DFT results

intermetallic TaTi5 [P6/mmm] was studied in vdW-DF2 (remark: doubtful: it includes the strain energy of another functional's geometry), where its energy of mixing from Ti and Ta in the P6/mmm structure equals -6.942 meV/atom. Within PET-OMat-S (machine-learned potential), Ta5Ti [P-6m2] (remark: doubtful: the cell and its end members may not have kept one structure) is found to have an energy of mixing from Ti and Ta in the P6/mmm structure of -2.140 meV/atom.